[r2SCAN+rVV10 with HSE06 band edges] 2H-Se₂W, substitutional Fe on the W site (Fe_W), atoms exchanged with reservoirs of the pure elements (remark: not checked against measurements): formation energy with Fermi level in mid gap = 2.69 eV, most stable charge with Fermi level in mid gap = 0.00 e